Crystal, Space group, Theory, Atomic volume [Å³/atom]
Pt3RhSe8, R-3m, r2SCAN+rVV10, 21.8